First-principles data

According to BEEF-vdW, UAg2Tl2Se4 in C2/m, monoclinic has a total magnetic moment per atom of 0.22 μB per atom.

According to DFT-PBEsol, Ti6Ag5Au3 in Amm2 has a total magnetic moment per atom of 0.06 μB per atom.